[DFT (LDA)] Mg2AgAlTe4 (space group I-42m): energy of formation = -0.55 eV per atom
[DFT (r2SCAN)] BeAg2GeTe3Se (space group P1): energy of formation = -0.24 eV per atom
[TM] BaAlGaPo4 (space group I222): energy of formation = -0.60 eV per atom
[PET-OMat-S (machine-learned potential)] PdPtSi2 (space group Pmc21): energy of formation = -0.60 eV per atom
[rSCAN] BaPbSe2 (space group P4/mmm): energy of formation = -1.49 eV per atom
[DFT (LDA)] Zr2Ti3VC6 (space group P4/mmm) (remark: doubtful: it includes the strain energy of another functional's geometry): energy of formation = -0.80 eV per atom
[MACE-MPA-0 (machine-learned potential)] Ca2CN2O (space group R-3m): energy of formation = -1.62 eV per atom
[DFT (r2SCAN)] Hf2TiRh3Ni2B (space group Amm2): energy of formation = -0.79 eV per atom
[hybrid DFT (HSE06)] LiAg2NbSe4 (space group P-42m): energy of formation = -0.76 eV per atom
[hybrid DFT (HSE06)] In5Ga2P3Sb4 (space group R3m): energy of formation = -0.17 eV per atom
[PET-MAD-S 1.6 (machine-learned potential)] ZrPdAuSn (space group F-43m): energy of formation = -0.57 eV per atom
[DFT (PBEsol)] Cu2TiBr6 (space group R-3) (remark: doubtful: it includes the strain energy of another functional's geometry): energy of formation = -0.89 eV per atom
[PET-OMAD-S (machine-learned potential)] TaW2Ru (space group F-43m): energy of formation = -0.05 eV per atom
[OFR2] antiperovskite Sr3SnO: energy of formation = -1.61 eV per atom
[DFT (LDA)] MgYNiCu (space group F-43m): energy of formation = -0.22 eV per atom
[DFT (PBEsol)] ordered Ba5In0.5Ga0.5 (space group I4/mmm): energy of formation = -0.12 eV per atom